Simulation summary

compound & system & functional & remark & result \\
\hline
amorphous HfO2 between TaN(001) electrodes with 4.8 more O per nm² & Ta atom (bonded to 3 O at 2.04 to 2.09 Å and 5 N at 2.09 to 2.52 Å; 0.5 Å outside the electrode's outer plane) in a stack & r2SCAN & one small model of the interface; the stack has a lower, rebuilt form & q$_{Bader}$(Ta) in the ground state 2.66 e \\
uncovered, distorted (100) face of TaN in its cubic phase & surface Ta atom (bonded to 5 N, and to F of the adsorbate; 0.7 Å below the adsorbate-free surface's top heavy atom; one of 3 alike) beside reacted MoF6 (split into F5Mo (on N and Ta) and F (on Ta)), θ = 0.65 nm⁻² & r2SCAN on r2SCAN+rVV10 geometries & the thin slab distorts; the surface is metastable, as it has a lower form; other products may be lower & ground-state q$_{Bader}$(Ta) 2.04 e; net Bader charge of the core-ionized tantalum atom, core-hole charge included 1.53 e; max–min spread in initial-state Ta 4f7/2 chemical shifts among like atoms 0.17 eV \\